Calculated properties

With DFT-r2SCAN, we obtain for Al₇Ag₂LaCa₂ [R3̄m, No. 166] an intensity reflection coefficient at 450 nm of 55 %, an intensity reflection coefficient at 550 nm of 60 %, an intensity reflection coefficient at 633 nm of 59 % and an intensity reflection coefficient at 650 nm of 59 %. With DFT-r2SCAN, we obtain for Pd₂MgAs [Pnma, No. 62] an intensity reflection coefficient at 450 nm of 46 %, an intensity reflection coefficient at 550 nm of 44 %, an intensity reflection coefficient at 633 nm of 44 % and an intensity reflection coefficient at 650 nm of 44 %. With DFT-r2SCAN, we obtain for ordered Zr₀.₅Ti₀.₅Ir [Cmcm, No. 63] an intensity reflection coefficient at 450 nm of 51 %, an intensity reflection coefficient at 550 nm of 51 %, an intensity reflection coefficient at 633 nm of 52 % and an intensity reflection coefficient at 650 nm of 52 %. With DFT-r2SCAN, we obtain for IrCu2Zn [P4/mmm] an intensity reflection coefficient at 450 nm of 54 %, an intensity reflection coefficient at 550 nm of 58 %, an intensity reflection coefficient at 633 nm of 61 % and an intensity reflection coefficient at 650 nm of 60 %. With DFT-r2SCAN, we obtain for Au₂YSb [I4/mmm, No. 139] an intensity reflection coefficient at 450 nm of 56 %, an intensity reflection coefficient at 550 nm of 59 %, an intensity reflection coefficient at 633 nm of 62 % and an intensity reflection coefficient at 650 nm of 62 %. With DFT-r2SCAN, we obtain for Mg3AuZn [Imma] an intensity reflection coefficient at 450 nm of 74 %, an intensity reflection coefficient at 550 nm of 72 %, an intensity reflection coefficient at 633 nm of 70 % and an intensity reflection coefficient at 650 nm of 71 %. Calculations on Ag6ZnIn [P4/mmm] with DFT-r2SCAN yield an intensity reflection coefficient at 450 nm of 78 %, an intensity reflection coefficient at 550 nm of 80 %, an intensity reflection coefficient at 633 nm of 84 % and an intensity reflection coefficient at 650 nm of 83 %. Calculations on Ag₆Cu [C2/m, No. 12] with DFT-r2SCAN yield an intensity reflection coefficient at 450 nm of 71 %, an intensity reflection coefficient at 550 nm of 89 %, an intensity reflection coefficient at 633 nm of 96 % and an intensity reflection coefficient at 650 nm of 96 %. With DFT-r2SCAN, we obtain for SrRhIn2Al2 [Pmma] an intensity reflection coefficient at 450 nm of 61 %, an intensity reflection coefficient at 550 nm of 60 %, an intensity reflection coefficient at 633 nm of 56 % and an intensity reflection coefficient at 650 nm of 56 %. With DFT-r2SCAN, we obtain for LaMg9Pd2 [I41/amd] an intensity reflection coefficient at 450 nm of 57 %, an intensity reflection coefficient at 550 nm of 68 %, an intensity reflection coefficient at 633 nm of 71 % and an intensity reflection coefficient at 650 nm of 72 %. With DFT-r2SCAN, we obtain for ZnCu₂RuSc₄ [R3̄m, No. 166] an intensity reflection coefficient at 450 nm of 47 %, an intensity reflection coefficient at 550 nm of 45 %, an intensity reflection coefficient at 633 nm of 42 % and an intensity reflection coefficient at 650 nm of 42 %. Calculations on Mg8Rh2Bi3 [Cmmm] with DFT-r2SCAN yield an intensity reflection coefficient at 450 nm of 50 %, an intensity reflection coefficient at 550 nm of 56 %, an intensity reflection coefficient at 633 nm of 57 % and an intensity reflection coefficient at 650 nm of 57 %. Calculations on Ga₇CuBa₂ [P4mm, No. 99] with DFT-r2SCAN yield an intensity reflection coefficient at 450 nm of 57 %, an intensity reflection coefficient at 550 nm of 58 %, an intensity reflection coefficient at 633 nm of 59 % and an intensity reflection coefficient at 650 nm of 59 %. Calculations on SrIrSi3 [I4mm] with DFT-r2SCAN yield an intensity reflection coefficient at 450 nm of 43 %, an intensity reflection coefficient at 550 nm of 55 %, an intensity reflection coefficient at 633 nm of 63 % and an intensity reflection coefficient at 650 nm of 64 %. Calculations on PtRh₈Y₃ [R3̄m, No. 166] with DFT-r2SCAN yield an intensity reflection coefficient at 450 nm of 60 %, an intensity reflection coefficient at 550 nm of 63 %, an intensity reflection coefficient at 633 nm of 67 % and an intensity reflection coefficient at 650 nm of 68 %. Calculations on HfNb15 [Pm-3m] with DFT-r2SCAN yield an intensity reflection coefficient at 450 nm of 56 %, an intensity reflection coefficient at 550 nm of 51 %, an intensity reflection coefficient at 633 nm of 54 % and an intensity reflection coefficient at 650 nm of 56 %.